1. amorphous SiO2 with 4.1 F per nm², C atom (in C4H8O; bonded to 3 H and C) of reacted butanal (inserted into a surface Si-O bond), coverage 0.69 per nm²: r2SCAN ΔSCF on r2SCAN+rVV10 geometries (remark: its lab check passed, but had no case like this; one small patch, and a learned potential made the glass; the surface is metastable, as it has a lower form; other products may be lower) C 1s XPS binding energy referred to the vacuum level of the surface before adsorption and calibrated to a single measured peak 290.53 eV
2. clean Ru(0001), C atom (in C5H5Ru; bonded to H, 2 C and Ru; one of 5 alike) of the adsorbed product of the step RuCp2 → Ru(C5H5)* + C5H5*, coverage 0.99 × 10¹⁴ cm⁻²: r2SCAN ΔSCF on r2SCAN+rVV10 geometries (remark: its lab check passed, but had no case like this; the product may have lower forms) C 1s core-level binding energy relative to E<sub>F</sub> (calibrated against one experimental peak) 284.53 eV